r²SCAN+SOC gives GaLa₄Zn₃ [R3̄m] a mean density of states in a window of roughly ±0.2 eV centred on E_F of 1.054 states/eV per atom.